Q: What does DFT (r2SCAN) give for neutral V(Au) in Pd₂Au₂AgCu₂ in No. 12 (28-site supercell, all Δμ = 0 relative to the elemental phases)?
A: The defect formation energy is 1.29 eV.

Task: estimate the MACE-MPA-0 (machine-learned potential) result for LaPrNi₄In₂ in No. 12.
Answer: volume 19.4 Å³ per atom

Task: estimate the rev-vdW-DF2 result for Rh substituting for Ir in Mg4IrZn in I4/m (1 in 10).
Answer: density of states within about 0.4 eV of the Fermi level 0.432 states/eV per atom

Task: estimate the hybrid DFT (HSE06) result for Cl(Te) in Sc₆IrTe₂ in No. 157 (1-in-12 replacement).
Answer: density of states within about 0.4 eV of the Fermi level 0.566 states/eV per atom